Compound, Space group, Functional, Result
brownmillerite La2Co2O5, -, r²SCAN+U, C44 42.9 GPa; C55 56.2 GPa; C66 40.1 GPa
Ra2YBiO6, Fm-3m, HSE06 hybrid DFT, calculated energy gap 3.58 eV
Ba2Pd4Ge3As, P-4m2, r2SCAN meta-GGA, imaginary part of the interband dielectric function at 0.5 eV 72; imaginary part of the interband dielectric function at 0.75 eV 42; imaginary part of the interband dielectric function at 1 eV 30; imaginary part of the interband dielectric function at 1.25 eV 30; imaginary part of the interband dielectric function at 1.5 eV 24; imaginary part of the interband dielectric function at 2 eV 11
Ba7AsS5, Cmcm, r²SCAN+rVV10, mean atomic volume 34.6 Å³ per atom
Sr3Y2O6, I4/mmm, r²SCAN shifted to the HSE06 gap, direct absorption onset at α = 1 μm⁻¹ 5.19 eV; calculated offset of the absorption onset above the band gap 1.11 eV; direct absorption onset at α = 10 μm⁻¹ 5.65 eV; absorption coefficient at 589 nm from direct transitions 0.00 per μm; maximum theoretical PV efficiency for a 0.5-micrometer-thick absorber (direct absorption only) 0.0 %
La2Pd3Ga5, Ibam, r2SCAN meta-GGA, Ga 4s orbital occupancy per atom 1.1; centroid of the occupied Ga 4s PDOS (EF = 0) -6.42 eV; Ga 4p orbital occupancy per atom 2.1; centroid of the occupied Ga 4p PDOS (EF = 0) -2.79 eV
Mn3Fe3Ga2, Pmmm, r2SCAN meta-GGA, heat of formation -0.11 eV per atom
V3Mn2Al3, Immm, r2SCAN meta-GGA, d ln M/d ln V 1.48; bulk modulus B 109 GPa